| crystal | system | theory | remark | dopant or impurity segregation energy, bulk Ru substitutional site as zero (negative if trapped) [eV] |
|---|---|---|---|---|
| Ge at the (10-11)[1-210] symmetric tilt grain boundary in hcp Ru | substituting on the most open Ru site, one solute atom per 0.66 nm² | DFT (r2SCAN) | this method missed its lab check | 0.07 |